First-principles data

Calculations on an O atom (bonded to 1 Ga and 2 Zn at 1.83 to 1.97 Å) in amorphous InGaZnO₄ with a low mass density of 5.24 g cm⁻³ (defect-free, quenched sample 6) with r²SCAN with semicore states (remark: such values missed their lab check; a learned potential made the glass) yield a ¹⁷O NMR quadrupolar coupling parameter C_Q of 5.19 MHz.